DFT results

We ran LAK on Sn substituting for As in chalcopyrite MgSiAs2 in I-42d (12.5% Sn) and found that its net spin magnetization integrated over the cell is 1 μB and its largest single-site spin moment (m_max) is 0.427 μB. We ran GGA-PBEsol on a Zn-on-vanadium substitution in magnesium vanadium oxide (MgVO3) in Cmcm (x_Zn = 12.5%) and found that its net spin magnetization integrated over the cell is 5 μB and its largest single-site spin moment (m_max) is 0.671 μB. When a Zn-on-Mn substitution in calcium manganese nickel oxide (Ca3MnNiO6) in R-3c (1 out of 4) is calculated with r²SCAN (remark: not the ground state), the net spin magnetization integrated over the cell is 19 μB and the largest single-site spin moment (m_max) is 2.581 μB. When a neutral K vacancy defect in potassium hexabromoiridate(IV) in C2/m (36 atoms per supercell) is calculated with r²SCAN (remark: doubtful), the net spin magnetization integrated over the cell is 5 μB. We ran r²SCAN on a neutral C-on-S antisite in LiCNS in Pnma (32-atom cell) and found that its net spin magnetization integrated over the cell is 2 μB and its largest single-site spin moment (m_max) is 0.493 μB. We ran r²SCAN on Ti substituting for Mn in MnNi7 in Fm-3m (1 in 4) (remark: doubtful) and found that its net spin magnetization integrated over the cell is 29.12 μB. We ran GGA-PBEsol on Zr substituting for Mo (site 2 of 2) in β′-MoO3 in P21/c (1 in 8) (remark: doubtful: the moment doesn't fit the electron count, so bands are partly filled on this k-mesh) and found that its net spin magnetization integrated over the cell is 1.333 μB and its largest single-site spin moment (m_max) is 0.142 μB. We ran HSE on a Cs-on-K substitution in a sheet of KOsOCl4 (1 out of 4) (remark: doubtful) and found that its net spin magnetization integrated over the cell is 4 μB. When a Pb-on-Au substitution in Cs5AuO2Se in P4/mmm (1 out of 4) is calculated with r²SCAN, the net spin magnetization integrated over the cell is 1 μB and the largest single-site spin moment (m_max) is 0.053 μB. We ran r²SCAN on a neutral Cu interstitial defect in BaCrSeO6 in C2 (27 atoms per supercell) (remark: doubtful) and found that its net spin magnetization integrated over the cell is 6.999 μB and its largest single-site spin moment (m_max) is 2.793 μB. When a Bi-on-Te substitution (site 1 of 2) in CsRbAg2ZrTe4 in P2 (1 out of 16) is calculated with r²SCAN, the net spin magnetization integrated over the cell is 1 μB and the largest single-site spin moment (m_max) is 0.311 μB. When a Sb-on-S substitution (next to 2 In and 1 Sc) in scandium indium sulfide (ScInS3) in Cc (1 out of 18) is calculated with r²SCAN+D3(BJ)-ATM, the net spin magnetization integrated over the cell is 1 μB and the largest single-site spin moment (m_max) is 0.349 μB. When a substitutional Se dopant (site 1 of 3) in open-framework silicon (Si24) (1 out of 36) is calculated with GGA-PBEsol (remark: doubtful), the net spin magnetization integrated over the cell is 0.450 μB and the largest single-site spin moment (m_max) is 0.037 μB. When a Cu-on-Ni substitution in Mn-Pd-Ni compound MnPd6Ni in P4/mmm (1 out of 4) is calculated with LDA (remark: doubtful), the net spin magnetization integrated over the cell is 22 μB. We ran r²SCAN+rVV10 on Be substituting for N in CN in Pnnm (6.25% Be) and found that its net spin magnetization integrated over the cell is 1 μB and its largest single-site spin moment (m_max) is 0.230 μB. When a neutral Si vacancy defect in tugtupite (Na4BeAlSi4O12Cl) (46 atoms per supercell) is calculated with GGA-PBEsol, the net spin magnetization integrated over the cell is 4 μB and the largest single-site spin moment (m_max) is 1.002 μB. We ran LDA on a Fe-on-Li substitution (site 1 of 2) in hexagonal lithium peroxide in P63/mmc (1 out of 36) (remark: doubtful: the moment doesn't fit the electron count, so bands are partly filled on this k-mesh) and found that its net spin magnetization integrated over the cell is 1.149 μB and its largest single-site spin moment (m_max) is 1.426 μB. When a Mn-on-vanadium substitution in α-vanadium pentoxide (x_Mn = 12.5%) is calculated with r²SCAN, the net spin magnetization integrated over the cell is 2 μB and the largest single-site spin moment (m_max) is 1.613 μB. We ran WC on an Y-on-Ca substitution in rubidium calcium hydride in Pm-3m (x_Y = 25%) (remark: doubtful) and found that its net spin magnetization integrated over the cell is 0.001 μB and its largest single-site spin moment (m_max) is 0.000 μB. When an In-on-Sn substitution (site 2 of 4) in ordered PbSn2Se2.5Te0.5 in P3m1 (1 out of 12) is calculated with GGA-PBEsol (remark: doubtful: the moment doesn't fit the electron count, so bands are partly filled on this k-mesh), the net spin magnetization integrated over the cell is 0.536 μB and the largest single-site spin moment (m_max) is 0.102 μB. When a Sb-on-Te substitution (next to 2 Nb and 1 V) in a sheet of niobium vanadium telluride (Nb3VTe8) (x_Sb = 4.17%) is calculated with HSE (remark: not the ground state; doubtful: the cells may differ in a second way, such as a distortion that only some of them made, so their differences needn't come from the stated change), the net spin magnetization integrated over the cell is 7.029 μB and the largest single-site spin moment (m_max) is 2.409 μB. When a neutral Hf vacancy defect in zinc hafnium oxide (Zn2HfO4) in Imma (28 atoms per supercell) is calculated with LDA, the net spin magnetization integrated over the cell is 4 μB and the largest single-site spin moment (m_max) is 0.422 μB. We ran r²SCAN+D3(BJ)-ATM on a Pt-on-Ta substitution in barium lanthanum tantalum oxide (Ba2LaTaO6) in R-3 (1 out of 4) and found that its net spin magnetization integrated over the cell is 1 μB and its largest single-site spin moment (m_max) is 0.394 μB. We ran r²SCAN on a Sn-on-Mg substitution in Mg-Zr-Co compound MgZrCo4 in F-43m (1 out of 4) (remark: doubtful) and found that its net spin magnetization integrated over the cell is 21.51 μB.